Simulation summary

crystal  case  theory  remark  result
a-InGaZnO (In:Ga:Zn = 2:1:1)  O atom (bonded to 2 In and 1 Ga at 1.91 to 2.15 Å), defect-free, melt-quenched sample 4  r²SCAN  such values missed their lab check; a learned potential made the glass  C_Q(¹⁷O) 5.89 MHz; η (EFG) 0.59
amorphous In-Ga-Zn oxide (In:Ga:Zn = 4:2:3)  O atom (bonded to 2 In and 2 Zn; 2.94 Å from the defect) at interstitial H (charge -1; as a hydroxyl; nearest metals In at 2.3 Å, In at 2.5 Å, Zn at 2.5 Å, In at 2.6 Å and In at 2.8 Å)  r²SCAN  such values missed their lab check; a learned potential made the glass; metals trap two of the electrons, and in HSE06 such forms are almost never as stable as charge +1  C_Q(¹⁷O) 3.14 MHz; η (EFG) 0.44
amorphous InGaZnO4  O atom (bonded to 2 In and 1 Zn at 1.91 to 2.10 Å), defect-free, quenched sample 6  HSE06 on r2SCAN geometries  such values missed their lab check; a learned potential made the glass  C_Q(¹⁷O) 5.67 MHz
amorphous indium-zinc oxide (1:3 In:Zn)  O atom (bonded to 4 Zn at 1.92 to 2.17 Å), defect-free, melt-quenched sample 1  LAK on r2SCAN geometries  such values missed their lab check; a learned potential made the glass  C_Q(¹⁷O) -2.09 MHz
a-InGaZnO (In:Ga:Zn = 1:2:1)  O atom (bonded to 2 In and 2 Ga; 2.61 Å from the defect) at an O vacancy holding one H (charge +1; as H on metal; the missing O was bonded to 3 In and 1 Ga; nearest metals In at 1.9 Å, In at 2.5 Å, In at 2.6 Å, Ga at 2.7 Å and Zn at 3.0 Å)  HSE06 on r2SCAN geometries  such values missed their lab check; a learned potential made the glass; includes a lasting rearrangement of the glass  C_Q(¹⁷O) -1.24 MHz
a-InGaZnO (In:Ga:Zn = 10:1:1)  O atom (bonded to 3 In and 1 Zn; to 3 In without the defect; 2.49 Å from the defect) at an O vacancy holding one H (charge -1; as H on metal; the missing O was bonded to 3 In; nearest metals Ga at 1.6 Å, In at 2.1 Å, In at 2.1 Å, In at 2.2 Å and In at 3.9 Å)  r²SCAN  such values missed their lab check; a learned potential made the glass; it may ionize in a larger cell; metals trap two of the electrons, and in HSE06 such forms are almost never as stable as charge +1; the sign means little, as η is near 1  C_Q(¹⁷O) 2.15 MHz; η (EFG) 0.93
a-InGaZnO (In:Ga:Zn = 1:1:2)  O atom (bonded to 2 In and 2 Zn; 3.20 Å from the defect) at an O vacancy holding two H (charge +2; as one H on metal and a hydroxyl; the missing O was bonded to 2 In and 2 Zn; nearest metals In at 2.0 Å, Zn at 2.5 Å, In at 2.8 Å, Zn at 3.1 Å and Zn at 3.5 Å)  HSE06 on r2SCAN geometries  such values missed their lab check; a learned potential made the glass; the sign means little, as η is near 1  C_Q(¹⁷O) -1.00 MHz
a-InGaZnO (In:Ga:Zn = 3:1:2)  O atom (neighbours Ga at 1.91 Å (which has 4 O), In at 2.14 Å (5 O), In at 2.14 Å (5 O); 2.58 Å from the defect) at an O vacancy (charge +2; the missing O was bonded to 3 In; nearest metals In at 2.1 Å, In at 2.2 Å, In at 2.6 Å, In at 2.7 Å and Zn at 3.6 Å)  r²SCAN  such values missed their lab check; a learned potential made the glass; the sign means little, as η is near 1  C_Q(¹⁷O) -4.63 MHz; η (EFG) 0.96
amorphous In-Ga-Zn oxide (In:Ga:Zn = 2:2:1)  O atom (bonded to 2 In and 1 Ga; 3.26 Å from the defect) at interstitial H (charge +1; as a hydroxyl; nearest metals In at 2.3 Å, Ga at 2.6 Å, In at 2.6 Å, In at 2.7 Å and Ga at 2.9 Å)  LAK on r2SCAN geometries  such values missed their lab check; a learned potential made the glass  C_Q(¹⁷O) 5.31 MHz
amorphous In-Ga-Zn oxide (In:Ga:Zn = 1:3:2)  O atom (bonded to 2 Ga and 1 Zn; to 3 Ga and 1 Zn without the defect; 3.50 Å from the defect) at interstitial H (charge -1; as a hydroxyl; nearest metals Ga at 2.4 Å, Zn at 2.7 Å, Ga at 2.9 Å, In at 3.1 Å and In at 3.2 Å)  LAK on r2SCAN geometries  such values missed their lab check; a learned potential made the glass; metals trap two of the electrons, and in HSE06 such forms are almost never as stable as charge +1; includes a lasting rearrangement of the glass  C_Q(¹⁷O) 3.35 MHz
amorphous In-Ga oxide (In:Ga = 1:1)  O atom (bonded to 4 In at 2.19 to 2.38 Å), defect-free, quenched sample 3  HSE06 on r2SCAN geometries  such values missed their lab check; a learned potential made the glass  C_Q(¹⁷O) -1.57 MHz
amorphous Ga-Zn oxide (Ga:Zn = 2:1)  O atom (bonded to 3 Ga at 1.85 to 2.07 Å), defect-free, quenched sample 2  HSE06 on r2SCAN geometries  such values missed their lab check; a learned potential made the glass  C_Q(¹⁷O) 4.02 MHz
amorphous In-Ga-Zn oxide (In:Ga:Zn = 2:1:3)  O atom (bonded to 1 In, 1 Ga and 2 Zn; 3.46 Å from the defect) at an O vacancy holding one H (charge +1; as H on metal; the missing O was bonded to 1 In, 1 Ga and 2 Zn; nearest metals Ga at 1.8 Å, Zn at 2.0 Å, Zn at 2.4 Å, In at 2.6 Å and Zn at 3.5 Å)  HSE06 on r2SCAN geometries  such values missed their lab check; a learned potential made the glass  C_Q(¹⁷O) 1.85 MHz
amorphous In2O3  O atom (bonded to 3 In; 2.57 Å from the defect) at an O vacancy (charge +2; the missing O was bonded to 4 In; nearest metals In at 2.1 Å, In at 2.2 Å, In at 2.3 Å, In at 2.7 Å and In at 3.5 Å)  r²SCAN  such values missed their lab check; a learned potential made the glass; the structure isn't a minimum in HSE06; includes a lasting rearrangement of the glass  C_Q(¹⁷O) 6.12 MHz; η (EFG) 0.24